First-principles data

## an isolated pair of neutral Si and Xe atoms, lowest electronic state found, relative to the separate atoms
scalar-relativistic PBE0 results
remark: not checked against measurements
energy relative to the separated atoms at R = 2 Å: 3.564 eV
energy relative to the separated atoms at R = 2.2 Å: 1.462 eV
energy relative to the separated atoms at R = 2.4 Å: 0.486 eV
energy relative to the separated atoms at R = 2.6 Å: 0.056 eV
energy relative to the separated atoms at R = 2.8 Å: -0.110 eV

## orthorhombic TiSi2 (space group Fddd, No. 70), Sn_Ti
optB86b-vdW on r2SCAN geometries results
remark: not checked against measurements
solution energy of Sn relative to bulk Sn and bulk Ti: 4.59 eV

## one Cl atom replacing one O atom in amorphous In-Ga oxide (In:Ga atomic ratio 1:1), for EF at the conduction band minimum and ½Cl2 and ½O2 reservoirs, at the oxygen site formerly bound to gallium at 1.85, 1.88 and 2.04 Å
HISS results
remark: a learned potential made the glass; not checked against measurements; one site in one model
energy of formation for charge state +1: 2.75 eV

## the gas-phase ligand exchange WBr5 + BH3 → WHBr4 + BH2Br
PBE0-D3(BJ)//ωB97X-D3(BJ) results
remark: not checked against measurements; strong spin-orbit coupling is left out
molar reaction enthalpy ΔrH at T = 298 K: -15.0 kJ/mol

## SiClI on the Si-terminated (110) surface of Mo3Si
rev-vdW-DF2 results
remark: this method missed its lab check
formation energy referenced to gas-phase HCl, SiH4, HI and H2: -2.80 eV

## amorphous Al2O3 with 7.2 OH/nm², reaction Mo(CO)6 → Mo(CO)5* + CO at a full inhibitor layer of isopropanol (bound by iPrOH + OH* → C3H7O* + H2O; 3.6 per nm²), less one molecule per cell,, 10 Pa gas pressure, 1.11 nm² cell
transition-state theory on optB88-vdW//r2SCAN+rVV10 results
remark: not checked against measurements; one patch of a glass that a learned potential made; the slab has a lower form; with estimated vibrations
log10 of net reaction events per site per second at 150 °C, disregarding competing reactions: -10.3
log10 of net reaction events per site per second at 250 °C, disregarding competing reactions: -8.3
log10 of net reaction events per site per second at 350 °C, disregarding competing reactions: -7.0

## C2H2 on the Si-terminated (110) surface of Mo5Si3
RPBE//rev-vdW-DF2 results
remark: the same calculation in rev-vdW-DF2 missed its lab check
adsorption energy ΔE_ads (exothermic negative): -2.07 eV
formation energy ΔEf with respect to gaseous CH4 and H2: 2.47 eV

## polar orthorhombic (Pca21) HfO2 with Y on 3.12% of the cation sites and Nb on 3.12% of the cation sites, σ = 0, Hf30YNbO64 SQS (one configuration), lowest path found for P reversal of 32 f.u., no constraint on the path
HSE06 on r2SCAN+rVV10 geometries results
calculated band gap (at the transition state): 4.68 eV

## transition state of the gas-phase silylation MoH2Cp2 + SiH4 → MoH2(SiH3)Cp + CpH, singlet pathway
ωB97X-D3(BJ) results
H···C separation in the nascent bond: 1.59 Å
Mayer bond order of the incipient H···C bond: 0.30

## polar orthorhombic (Pca21) HfO2 with Sm on 12.5% of the cation sites and compensating vacancies on 3.12% of the O sites, no applied stress, one SQS realization with cell contents Hf28Sm4O62
r2SCAN+rVV10 results
remark: not checked against measurements
mean high-frequency relative permittivity: 4.63

## Si(100)-(2×1), with one H on each dimer atom, surface Si atom (bonded to H and 2 Si, and to Cl of the adsorbate; level with the adsorbate-free surface's top heavy atom) beside reacted SOCl2 (split into ClOS (on Si) and Cl (on Si)), coverage 0.85 per nm²
PBEsol ΔSCF on r2SCAN+rVV10 geometries results
remark: its lab check passed, but had no case like this; other products may be lower
Si 2p3/2 XPS binding energy referred to the vacuum level of the surface before adsorption and calibrated to a single measured peak: 105.01 eV
silicon 2p3/2 core-electron binding energy shift (ΔCEBE) from the same level in the substrate: 1.02 eV

## carbon occupying interstitial sites at the (011) twin boundary of MnP-structured NiSi, with 3.01 solute atoms per square nanometre
r2SCAN results
minimum C-Si internuclear distance: 1.85 Å
minimum C-Ni internuclear distance: 1.94 Å
q_Bader(C solute): -2.12 e
extra boundary-normal displacement of the grains compared with the clean boundary (positive = expansion): 0.31 Å